Calculated properties

Within PBEsol, diffusion of the pair of substitutional Ge and a vacancy on Si sites along the (114)[1-10] symmetric tilt grain boundary in C11b WSi2 (remark: not checked against measurements; may be too low, as the bulk's cell is small) is found to have an E_segr vs the same defect in bulk WSi2 (<0 = bound) of -2.49 eV.